First-principles data

PET-OMAD-S (machine-learned potential) gives Ru2Nb3N5 in R-3m (remark: without LO-TO splitting) a maximum zone-center phonon frequency (no LO-TO splitting) of 610 1/cm.
GFN1-xTB (tight binding) predicts that CoNi2Si6 in Immm has an atomic volume of 14.4 Å³/atom.
PET-MAD-S 1.6 (machine-learned potential) predicts that F4NaY in R-3m, no. 166 has a polycrystalline shear modulus in the Voigt-Reuss-Hill approximation of 36.55 GPa, a Hill Young's modulus E_H of 90.51 GPa, a c11 of 142.0 GPa, a c12 of 46.71 GPa, a c13 of 25.85 GPa and a c33 of 72.63 GPa.
GGA-PBEsol gives AsNaZn in P4/nmm, no. 129 (+0.75% (001) biaxial strain) a perpendicular strain ε_⊥ along the (001) normal of -0.411 %.
GGA-PBEsol gives Ge3NiPd5 in Amm2, no. 38 an atomic volume of 14.3 Å³/atom.
GFN1-xTB (tight binding) predicts that ordered NiSi0.75Ge0.25 in Pm, no. 6 (uniaxial strain ∥ [100]: +3%, transverse dimensions constant) (remark: doubtful: it relaxed to a cell whose proportions differ from the given one's by over 8%) has an energy difference ΔE with respect to the unstrained lattice of 5.625 meV/atom and a uniaxial stress (tension positive) of 4.005 GPa.
PET-OMAD-S (machine-learned potential) predicts that rhombohedral Ba2BiO6Ta (+2% (0001) biaxial strain) has an energy difference ΔE with respect to the unstrained lattice of 8.623 meV/atom and an average in-plane stress (tensile positive) of 4.400 GPa.
GGA-PBEsol gives HfMoSi in Pnma an average DOS within approximately ±0.4 eV of the Fermi level of 0.444 states/eV per atom.